Computed values

Calculations on ordered Zn0.5Cd0.5Se in R3m, no. 160 (superlattice with a 1 + 1 repeat) with r2SCAN yield a bulk modulus of 57 GPa.
Calculations on YbPtPb2 in P4/mmm, no. 123 with PBEsol yield a bulk modulus of 75 GPa.
Calculations on Rb2SrCaP2 in P-4m2, no. 115 with r2SCAN yield a bulk modulus of 23 GPa.
Calculations on SrCaMgGa7 in Pmm2 (1 + 1 superlattice) with PET-OMat-S (machine-learned potential) yield a bulk modulus of 47 GPa.